DFT results

When Pb incorporated on the Bi sublattice (site 2 of 2) in TiBi$_2$NiS$_6$ (R3) (1 in 8) is calculated with r2SCAN meta-GGA (remark: not the ground state; doubtful: the moment doesn't fit the electron count, so bands are partly filled on this k-mesh), the calculated largest spacing between adjacent energy levels near the Fermi level is 0.486 eV and the calculated highest occupied to lowest unoccupied eigenvalue gap is 0.000 eV. We ran r2SCAN meta-GGA on the (100) face of Pd$_2$LaSb$_2$ (P4/nmm) (4.6 Å film) (remark: doubtful: it includes the strain energy of another functional's geometry) and found that its surface energy γ is 0.7 J/m^2. We ran DFT (PBEsol) on Mo$_5$W (P2/m) and found that its electronic density of states near the Fermi level (within about 0.2 eV) is 0.583 states/eV per atom. We ran GLLB-SC on Ti$_2$CO$_2$ (I-4m2) and found that its calculated E$_g$ (direct) is 1.950 eV.